DFT results

| Formula | Symmetry | Functional | Bulk modulus [GPa] |
|---|---|---|---|
| ordered In₀.₄Al₀.₆As₀.₈Sb₀.₂ | Imm2 | PET-OMat-S+D3(BJ) (machine-learned potential) | 61 |